{"compound": "CoAuS2", "space_group": "P2/c", "system": "neutral Au antisite on the S site, 32-atom simulation cell", "method": "hybrid DFT (HSE06)", "calculated maximum gap around the Fermi energy [eV]": 0.994, "calculated energy gap between occupied and unoccupied states [eV]": 0.000}
{"compound": "BiInTl2Br6", "space_group": "R3", "method": "HISS", "calculated maximum gap around the Fermi energy [eV]": 2.448, "calculated energy gap between occupied and unoccupied states [eV]": 2.448}